- high-temperature clinoenstatite (magnesium metasilicate), (001) face, thickness t = 7.4 Å: r2SCAN meta-GGA surface energy 1.4 J/m²
- KAgTe(100) surface in #129, thickness t = 11.8 Å: r²SCAN+D4 electron affinity 2.4 eV
- SnSi5(010) surface in #44, slab thickness 5.9 Å, H-passivated: HSE06@PBE ionization energy 4.6 eV
- Pb4TeSe3 in C2/m: rev-vdW-DF2 calculated band gap 0.5 eV
- rock-salt zinc oxide(001) surface, thickness t = 12.8 Å: DFT-LDA (remark: doubtful: it includes the strain energy of another functional's geometry) surface energy 1.0 J/m²
- Ta6GaGe in #200: DFT-LDA density of states within about 0.4 eV of the Fermi level 1.088 states/eV per atom
- molybdenum diphosphide (MoP2) in #36: vdW-DF2 density of states within about 0.2 eV of the Fermi level 0.173 states/eV per atom
- CoNiSi4(11-20) surface in #166, thickness t = 5.7 Å: DFT (PBEsol) work function 4.9 eV
- hexagonal niobium diboride, Hf incorporated on the Nb sublattice (HfNb), +1.2% biaxial strain in the (0001) plane, 1/8 doping: rev-vdW-DF2 density of states within about 0.4 eV of the Fermi level 0.311 states/eV per atom
- lithium thiogallate (LiGaS2) in #31, (100) face, thickness t = 5.7 Å: DFT-LDA ionization energy 6.2 eV
- Ge3As4 in P31c, neutral As-on-Ge antisite (site 2 of 2), 28-atom cell, Ge-rich: DFT (PBE) (remark: doubtful: it includes the strain energy of another functional's geometry) formation energy 0.2 eV
- rock-salt indium phosphide(001) surface in #225, thickness t = 10.9 Å: DFT (PBEsol) calculated band gap 0.0 eV; vs lab value: bulk InP (F-43m): band gap 1.34 eV (298 K)
- ordered Mg0.5Cd0.5S in #123: HSE03 calculated band gap 1.0 eV
- CdHgZnS3 in #8: DFT (PBE) transverse speed of sound in a polycrystal 1.955 km/s, elastic Debye temperature 225.8 K
- CaHgBi in #216, Mg incorporated on the Hg sublattice (MgHg), site fraction 1/8: DFT (PBEsol) lattice constant a 7.150 Å, mean distance from the doped site to its 8 nearest neighbours 3.120 Å, change in volume per atom 0.154 %
- Zr4Al2CN in #164, Ta incorporated on the Zr sublattice (TaZr) (next to 3 N), site fraction 1/16: DFT (PBEsol) lattice constant a 3.248 Å, lattice constant c 14.32 Å, mean distance from the doped site to its 3 nearest neighbours 2.175 Å, change in volume per atom -1.198 %
- Nb4AlTe8 in F-43m, (001) surface, 16.9 Å film: revPBE (remark: doubtful: it includes the strain energy of another functional's geometry) surface energy 0.2 J/m²
- ordered Ga0.5Al0.375In0.125P in #6: MACE-MPA-0 (machine-learned potential) formation energy -0.5 eV per atom
- TaTi3Si4 in Pmmm, neutral Ti-on-Ta antisite, 32-atom cell, from the pure elements: DFT (PBE) (remark: doubtful: it includes the strain energy of another functional's geometry) formation energy -0.7 eV
- AuCu3-type YIn3: r²SCAN+rVV10 (remark: doubtful) density of states within about 0.2 eV of the Fermi level 0.449 states/eV per atom, mean Fermi velocity 6.704 10⁵ m/s
- Sn3S2Se4 in #8, atomically thin sheet, 2L: PBE+D3(BJ) (remark: doubtful) ionization energy 6.1 eV
- hcp gold(10-10) surface, thickness t = 15.1 Å: DFT (PBE) work function 5.2 eV; vs lab value: Au (phase not stated): work function 5.1 eV (typical value, very clean surface)
- Sc2AlN3(001) surface in #63, thickness t = 6.5 Å: PET-OMat-S (machine-learned potential) surface energy 1.0 J/m²
- MoSTe in #160, atomically thin sheet, 2L: PBE+D3(BJ) (remark: doubtful) electron affinity 3.3 eV